HSE gives an O vacancy near the interface of Al2O3 on In-terminated InAs(001) (3.2 Å into the amorphous Al2O3 from interface 2, the lower cation-terminated (001) face of InAs against Al2O3, at a site bonded to 3 Al, Fermi level at the VBM of InAs, against O2 molecules) (remark: one site in one model; includes a wider rearrangement of the stack; a nearby site is lower; a lower state of another sort isn't counted; a lower structure may be missing; not checked against measurements) a defect formation energy in charge state +2 of 1.91 eV. GGA-PBEsol predicts that chlorine substituting for silicon at the Σ3 (112)[1-10] symmetric tilt grain boundary in fluorite CoSi2 (area per solute atom of 1.04 nm²) (remark: not checked against measurements) has an E_seg at the most stable segregation site, relative to a substitutional site in bulk CoSi2 (negative if bound) of -0.95 eV. r2SCAN with semicore states gives an O atom (bonded to 2 In and 1 Ga at 1.88 to 2.15 Å) in amorphous In-Ga oxide (In:Ga = 1:5) (defect-free, quenched sample 3) (remark: such values missed their lab check; a learned potential made the glass) a ¹⁷O C_Q of 5.48 MHz. CCSD(T)//ωB97X-D3(BJ) predicts that the formation of SiCl(CH2)(CH3)2 and NH3 from SiCl(CH3)3 and NH2 via gas-phase abstraction (remark: the same calculation in ωB97M-V missed its lab check on activation energies) has an activation enthalpy at 298 K relative to the separated reactants on the doublet surface of 34.7 kJ mol⁻¹. r²SCAN gives an O atom (bonded to 1 In and 3 Zn; 3.96 Å from the defect) at an O vacancy with two H 4.3 Å away (charge 0; as two H on metals; the missing O was bonded to 4 In; the metals nearest to the vacant site are In at 2.2 Å, In at 2.7 Å, In at 2.7 Å, In at 2.9 Å and Zn at 3.0 Å) in a-InZnO (In:Zn = 1:2) (remark: not checked against measurements; a learned potential made the glass; includes a lasting rearrangement of the glass; with the core hole its sign may differ) an initial-state oxygen 1s core-electron binding energy minus its mean value in the film without defects of 0.62 eV and an initial-state oxygen 1s core-electron binding energy minus that of the same atom without the defect of -0.06 eV. B3LYP-D4/C-PCM gives IM3 for H₂O attack on the Si-O bond of Si(OSiH3)2F-OSiH3 (SiO2 cluster model) in aqueous solution (3 further explicit waters, in pure water, associative path; at this point: adduct) a distance between the central Si and the leaving O of 1.652 Å. r²SCAN predicts that a Zn atom (bonded to 4 O; 2.92 Å from the defect) at an O vacancy with one H 3.2 Å away (charge -1; as H on metal; the missing O was bonded to 4 Zn; the metals nearest to the vacant site are Zn at 1.5 Å, Zn at 1.6 Å, Zn at 2.0 Å, Zn at 2.7 Å and Zn at 3.2 Å) in amorphous In-Zn oxide (In:Zn = 1:3) (remark: such values missed their lab check; a learned potential made the glass; it may ionize in a larger cell; metals trap two of the electrons, and in HSE06 such forms are almost never as stable as charge +1) has a nuclear quadrupole coupling constant C_Q of ⁶⁷Zn of 17.3 MHz and an electric-field-gradient (EFG) asymmetry η of 0.68. RPBE predicts that grain boundary diffusion of H in bcc Mo along the Σ5(310)[001] symmetric tilt boundary (remark: the same calculation in r2SCAN missed its lab check) has a Q = E_f + E_m along [001] (E_f = 0 if no defect must form) of 0.39 eV, a Q = E_f + E_m along [1-30] (E_f = 0 if no defect must form) of 0.42 eV, a change in diffusion activation energy from bulk to boundary (direction of lowest activation energy) of 0.23 eV and an activation enthalpy of s·δ·D_gb relative to volume diffusion, lowest-energy direction of -0.51 eV.